additional aluminum atom in the amorphous As₂Se₃ matrix, electron chemical potential at midgap by r²SCAN (remark: this method missed its lab check; a learned potential made the glass; the guest binds to a flaw of the glass in some cells) => most stable charge state 1 e
bare (0001)-oriented β-Si₃N₄ surface, C atom (in CF2; bonded to 2 F, and to N of the surface) of reacted CF4 (split into CF2 (on N) and 2 × F (on Si)), adsorption density 0.67 nm⁻² by r²SCAN ΔSCF on r²SCAN+rVV10 geometries (remark: not checked against measurements; the surface is metastable, as it has a lower form; other products may be lower; less sure, as electrons probably drifted into a level that the hole pulls down) => ΔBE(C 1s) vs. gas-phase CF₄ (reference C bonded to 4 F) -5.36 eV, final-state relaxation contribution to the C 1s chemical shift from carbon bonded to 4 fluorine atoms in the free CF₄ molecule -2.48 eV
wurtzite AlN [P63mc], Mg on Al's site next to Y on Al's site, charge +1, spin 1, about C1 symmetry, nucleus: Al with 4 N at 1.86 to 1.94 Å, 4.69 Å from the atom with the most spin by HSE (remark: the isotropic part lacks core polarization) => ²⁷Al isotropic hyperfine coupling constant -13.0 MHz, ²⁷Al dipolar hyperfine coupling b (A_∥ = a_iso + 2b) 0.93 MHz
cubic In₂O₃, titanium–zinc complex (Ti_In–Zn_In), charge 0, on the In site with 6 O at 2.18 Å and the In site with 6 O at 2.13 to 2.23 Å, atom: Zn with 5 O at 2.01 to 2.50 Å, part of the defect by r²SCAN ΔSCF (remark: such values missed their lab check, which had only other elements) => Zn 2p binding energy minus that of zinc substituting for indium in charge state -1 0.66 eV, initial-state Zn 2p binding-energy shift with respect to the Zn_In defect with charge -1 0.78 eV, final-state component of the Zn 2p CLS (vs. Zn_In with q = -1) -0.12 eV
HCN* dissociation to CN* and H* on the Al/Ir-terminated IrAl(110) surface at a preadsorbed Al coverage of 15.6 nm⁻², simulation cell of 1.02 nm² in the surface plane by harmonic transition-state theory on RPBE//rev-vdW-DF2 (remark: the surface itself rearranges) => log10(k_rev/s⁻¹) at 300 °C, per site at unit coverages -2.1
bilayer of α-In2Se3-type Ga2Te3 (fourfold side down) in AbBcA AbBcA stacking, stacking sequence read from the bottom up, capital letters denote anions by optB86b-vdW (remark: not checked against measurements; rough, as the gap is nearly or fully closed; a layer's own planes slip at some shifts, so it may keep its form only by symmetry; sensitive to the choice of valence shells) => E_rel (reference: AbBcA BcCaB stacking) 123.58 meV per unit cell, d_int (distance between the layers' facing atomic planes) 4.117 angstrom
freestanding ZrO₂ membrane with (010) faces and 6 cation layers, derived from the polar oIII polymorph (Pca2_1), c-polar, clean 2×1 slab cell, 1 Ge substituting Zr per 54 Å² cell, dopants in the top cation layer by PBEsol on r²SCAN+rVV10 geometries (remark: not checked against measurements) => dopant solution energy (source: rutile GeO₂, sink: monoclinic ZrO₂) -0.217 eV per Ge, Δ(E_vac,near − E_vac,far) on doping (faces near to and far from the dopants) -0.18 eV
vapor-phase ligand metathesis of HfH(CH₃O)₃ with AlH₃ giving HfH₂(CH₃O)₂ and AlH₂(CH₃O) by CCSD(T)//ωB97X-D3(BJ) (remark: not checked against measurements; the saddle lies below the separated products; its basis overbinds saddles with such heavy atoms, so the barrier is probably too low) => 298 K activation enthalpy for the singlet channel measured from the separated-reactant asymptote -52.4 kJ mol⁻¹
one tin atom incorporated on the ruthenium sublattice of RuAl at 4.2 Å below the Al/Ru-terminated (110) face by BEEF-vdW on rescaled rev-vdW-DF2 geometries (remark: the same calculation in rev-vdW-DF2 missed its lab check on pure metals) => impurity formation energy E_form for Sn in place of Ru, relative to the elemental solids α-Sn and Ru 1.48 eV
Si-N bond breaking by aqueous N(CH₃)₄⁺/OH⁻ etchant in the Si nitride model cluster Si(NH₂)(OH)₂-NHSiH₃, 1 M pre-complexed etchant, +3 explicit H2O, associative route by LC-ωPBE-D3(BJ)/SMD//B3LYP-D4 (remark: this method missed its lab check) => free energy of the product complex with respect to the isolated reactants at 25 °C -32.0 kJ mol⁻¹
RhAl (CsCl prototype), Σ3 (111)[11̄0] symmetric tilt grain boundary, Ag on Rh site, area per solute atom of 0.61 nm² by r²SCAN (remark: not checked against measurements; the fracture surfaces are metastable) => Rice-Wang change in work of separation per solute atom, solute at its most stable site on either fracture surface (negative if embrittling) -1.70 eV, solute-induced change in work of separation, with the solute at its most stable site on either fracture surface -0.44 J m-2, free-surface segregation energy ΔE_seg^FS in RhAl, relative to the solute on a substitutional bulk site, for the most stable site on either fracture surface (negative = segregation favored) -2.99 eV
AlAs:O (F-43m, N_O = 3.4×10²⁰ cm⁻³, 1.56% of As sites), neutral dopants in a periodic supercell, lattice constants fixed at the undoped r2SCAN values, 3m site symmetry, without SOC by r²SCAN (remark: not checked against measurements; one dopant per cell can't show mixed charge states) => free carriers per dopant in the host bands 0.00
monoclinic Hf₀.₇₅Zr₀.₂₅O₂, space group P21/c, doped with lanthanum (12.5% of cation sites) and containing 3.12% compensating oxygen vacancies, zero pressure, one Hf₂₁Zr₇La₄O₆₂ SQS by LDA (remark: not checked against measurements) => energy difference from the polar Pca2_1 phase, E − E(Pca2_1) -3.6 meV per formula unit
the reaction HCOOH* → COOH* + H* on Ru(0001) precovered with 1.9 (MeCp) per nm², 1.59 nm² cell by rev-vdW-DF2 (remark: this method missed its lab check on clean surfaces' barriers) => activation barrier relative to the adsorbed reactant 0.22 eV, reverse barrier height, E_b,rev, from products at infinite separation on the surface 1.20 eV
alpha-cristobalite SiO₂ (101) surface carrying 4.9 × 10¹⁴ single silanols/cm², band of the antisymmetric C-H stretch of CH3 bonded to N (the higher in wavenumber of 2 such; 3 modes per cell) at the reacting site after the step O-SiMe3* + ZrCp(NMe2)3 → O-Zr(C5H5)(NMe2)2* + SiMe3(NMe2) (earlier: SiMe3(NMe2) binds at O-H and loses NMe2 as HNMe2), lateral cell size 1.6 nm² by r²SCAN+rVV10 (remark: such values missed their lab check in r2SCAN+rVV10; the product may have lower forms) => intensity-weighted harmonic frequency ΣI_iω_i/ΣI_i 3104 cm-1, anharmonic frequency (Morse estimate) 2969 cm-1, ω_harm (D in place of H) 2295 cm-1
Ge DB backed by three O atoms near the Ge(001)/GeO₂ interface, 3.7 Å into the amorphous GeO2 from interface 2, total charge 0, reaction: Ge-H + HCl → Ge-Cl + H2 by r²SCAN (remark: one path at one site in one model; an end point may not be fully relaxed; the reactants have a lower arrangement; not checked against measurements) => initial-state energy E_IS referenced to the isolated neutral passivated dangling bond and HCl(g) -0.16 eV
amorphous gallium-zinc oxide (5:1 Ga:Zn), Ga atom (bonded to 5 O; 3.49 Å from the defect) at an O vacancy with one H 2.1 Å away (charge -1; as H on metal; the missing O was bonded to 3 Ga; the metals nearest to the vacant site are Ga at 1.5 Å, Ga at 1.7 Å, Ga at 2.5 Å, Ga at 3.5 Å and Zn at 3.5 Å) by HSE06 on r²SCAN geometries (remark: such values missed their lab check; a learned potential made the glass; metals trap two of the electrons; the sign means little, as η is near 1) => ⁷¹Ga NMR quadrupolar coupling parameter C_Q -11.6 MHz
baddeleyite-type HfO₂, beryllium atom occupying a hafnium lattice site, charge -1, spin 1/2, about C1 symmetry, nucleus: O with 3 Hf at 2.05 to 2.10 Å, 2.83 Å from the atom with the most spin by r²SCAN on HSE06 geometries (remark: this charge is never the stable one; in a test radical the isotropic part was over 25% off the all-electron value) => ¹⁷O isotropic hyperfine coupling constant -4.91 MHz, ¹⁷O anisotropic hfi parameter (A∥ − a)/2 -3.28 MHz
cubic BAs [F4̄3m, #216], carbon–hydrogen complex (C_As–Hᵢ), charge 0, C3v symmetry, local vibrational mode: the 4th highest of 9 by r²SCAN => fraction of the mode's kinetic energy localized on the defect's C atom 0.49, kinetic energy fraction of the mode localised on the largest contributor of the 3 B neighbours at 1.70 Å from the defect C 0.13, kinetic energy fraction of the mode localized on the 2nd largest contributor of the 3 B neighbors at 1.70 Å from the defect C 0.12, kinetic energy fraction of the mode localised on the 3rd largest contributor of the 3 B neighbours at 1.70 Å from the defect C 0.12, squared amplitude of the normalized mass-weighted eigenvector on a B atom 1.42 Å from the defect H 0.08, angle between ⟨111⟩ and the displacement of the defect C atom 1 °
the reaction AlCpI2* → AlI2* + (Cp)* on Al-terminated NiAl(100) by harmonic transition-state theory on optB88-vdW//rev-vdW-DF2 (remark: the same calculation in rev-vdW-DF2 missed its lab check on barriers; an adsorbate has partly split) => log10(k_rev/s⁻¹) at 300 °C, per site at unit coverages 6.1
amorphous 1:4:1 indium-gallium-zinc oxide, O atom (bonded to 1 In, 2 Ga and 1 Zn; 2.77 Å from the defect) at interstitial H (charge -1; as H on metal; nearest metals Ga at 1.6 Å, Ga at 1.8 Å, Zn at 2.8 Å, Ga at 3.1 Å and In at 3.2 Å) by r²SCAN (remark: not checked against measurements; a learned potential made the glass; usually not the lowest form at this charge; without the cell's charged background, about 0.2 eV higher per unit of positive charge; with the core hole its sign may differ) => initial-state O 1s core-level shift (CLS) from the mean O binding energy in the defect-free film 0.23 eV, initial-state O 1s core-level binding energy shift relative to the same atom in the defect-free structure 0.26 eV
m-ZrO₂, titanium–yttrium complex (Ti_Zr–Y_Zr), charge 0, spin 1/2, about C1 symmetry, nucleus: O with 3 Zr at 2.05 to 2.17 Å, 2.7 Å from the atom with the most spin by r²SCAN on HSE06 geometries (remark: a lower, rearranged state exists) => e²qQ/h for ¹⁷O -0.46 MHz, atomic spin population (Voronoi partitioning) 0.046 electrons
hydroxylated α-Al₂O₃(0001) slab bearing 15.3 bridging OH per square nanometer of surface, band of the Al-O stretch of OH bonded to two Al (3 modes per cell) at the reacting site after the step O-SiMe3* + Al2Me6 → O-Al2Me5* + SiMe4 (earlier: SiMe3(NMe2) binds at O-H and loses NMe2 as HNMe2), lateral cell size 1.4 nm² by r²SCAN+rVV10 (remark: such values missed their lab check in r2SCAN+rVV10; the product may have lower forms; less sure, as it couples to atoms that were held) => min. harmonic freq. in the band 645 cm-1, harmonic frequency ω of the band's highest-frequency mode 687 cm-1, ω_harm for an E-field along the surface normal 683 cm-1, harmonic wavenumber for an electric field parallel to the surface 672 cm-1
strained Si(001)-2x1:H (+1.5% in-plane, negative for compression), neutral S atom on Si's site, 2.44 nm² slab cell by rev-vdW-DF2//r²SCAN+rVV10 (remark: r2SCAN+rVV10 missed its lab check; includes a rearrangement of the surface; may include the trapping of the dopant's carrier) => segregation energy to the first (top) atomic layer from the 9th (negative = energetically favored) -0.39 eV, E(layer 2) − E(layer 9) -0.17 eV, ΔE_seg (L9 → L3, trough site between dimer rows), <0 favourable 0.16 eV, layer-9-to-layer-3 segregation energy, beneath-dimer-row position, negative values favour segregation -0.24 eV